Computed values

Q: What does r²SCAN give for NiCu3Al4 in P4/mmm?
A: The Ni 3d electron count per atom (filled states) is 9.0, the occupied Ni 3d band center relative to the Fermi level is -2.68 eV, the Cu 3d electron count per atom (filled states) is 9.7, the occupied Cu 3d band center relative to the Fermi level is -4.61 eV, the Al 3p electron count per atom (filled states) is 2.5 and the occupied Al 3p band center relative to the Fermi level is -4.89 eV.

Task: estimate the r2SCAN + spin-orbit coupling result for CrMn2Ni in P4/mmm, no. 123.
Answer: spin magnetization 1.21 T

Task: estimate the r²SCAN result for Ti4FeIr5 in P4/mmm.
Answer: on-site magnetic moment m_Fe 3.12 μB

Q: What does r2SCAN+U give for SrPuCl4 in C2/c, no. 15?
A: The energy above the hull (EAH) is 0.0 meV per atom and the crystal density is 4.77 g/cc.

Q: What does r²SCAN give for NaInCr4S8 in F-43m, no. 216?
A: The electron band mass is 0.30 m_0.

Task: estimate the r²SCAN result for Y5P4Te in Immm, no. 71.
Answer: mean atomic volume 24.1 Å^3/atom

Task: estimate the r2SCAN+U result for YCrTiO5 in Pbam, no. 55.
Answer: largest spin magnetic moment in an atom-centered sphere 2.36 μB and energy change from the most favourable altermagnetic order to the most favourable competing order -20 meV per magnetic atom

Task: estimate the r²SCAN result for TiRu3P2 in Pmc21.
Answer: mean atomic volume 13.4 Å^3/atom

Q: What does r²SCAN give for LaPd9Zn3 in C2/m, no. 12?
A: The mean atomic volume is 16.0 Å^3/atom.

Task: estimate the HSE06 result for SrAlAmO4 in I4mm.
Answer: calculated energy gap 3.04 eV

Task: estimate the r2SCAN+rVV10 result for KCuHfTeSe2 in P2_1/m, no. 11.
Answer: Cu-3d N(EF) per eV per Cu atom 0.047, Hf-5d N(EF) per eV per Hf atom 0.20, Te-5s N(EF) per eV per Te atom 0.00, Te-5p N(EF) per eV per Te atom 0.12 and Se-4p N(EF) per eV per Se atom 0.014

Q: What does r2SCAN+U give for K2NpSnBr8 in P2/m?
A: The fully spin-polarised energy range at the top of the valence band is 0.02 eV and the spin splitting between the conduction band edges is 0.86 eV.